First-principles data

orthorhombic ordered In₀.₂₅Al₀.₇₅As₀.₇₅Sb₀.₂₅ (Ima2, No. 46) (on the lattice of GaAl3As3Sb) was studied in HSE06+D3(BJ), where its calculated bandgap energy equals 1.54 eV.